Calculated properties

MoO₂F₂(a) → MoO₂F(a) + F(a) on the Mo(110) surface with a preadsorbed silicon density of 10.7 atoms/nm², simulation cell of 1.12 nm² in the surface plane
functional: rev-vdW-DF2
remark: this method missed its lab check on clean surfaces' barriers; the surface itself rearranges; an adsorbed state may be short-lived; no saddle, as the path falls straight to the products
energy of the proposed path's top above the adsorbed reactant: 0.07 eV

Ni(CO)₄* → Ni(CO)₃* + CO* on CH₃CH(CH₂)CH₃-precovered (2.1 nm⁻²) Al/Ni-terminated NiAl(110), simulation cell of 0.94 nm² in the surface plane
functional: r2SCAN+rVV10//rev-vdW-DF2
remark: the same calculation in rev-vdW-DF2 missed its lab check on clean surfaces' barriers; an adsorbed state may be short-lived; no saddle, as the path falls straight to the products; the top lies below the separated reactants or products
energy of the proposed path's top above the adsorbed reactant: -0.11 eV

the reaction Al(CH3)F* → AlF* + CH3* on Al/Ru-terminated RuAl(110)
functional: r2SCAN+rVV10//rev-vdW-DF2
remark: the same calculation in rev-vdW-DF2 missed its lab check; no saddle, as the path falls straight to the products; the slab's lower magnetic state isn't used
energy of the proposed path's top above the adsorbed reactant: 0.02 eV